Computed values

Co2 Fe2 Ni1 Pt1 (#99), +1.2% (001) biaxial strain | DFT-PBE | ε<sub>zz</sub> (z normal to the (001) plane): -1.759 %
ordered Ta<sub>0.25</sub>Nb<sub>0.75</sub>Co<sub>2</sub> (#115), -3% (001) biaxial strain | DFT (LDA) | ε<sub>zz</sub> (z normal to the (001) plane): 3.169 %
Al5PAs4 (I-4), -1.5% biaxial strain in the (001) plane | DFT-PBEsol | ε<sub>zz</sub> (z normal to the (001) plane): 1.499 %
As2 Ba1 Co2 (#139), +3% (001) biaxial strain | DFT-PBEsol | ε<sub>zz</sub> (z normal to the (001) plane): -3.898 %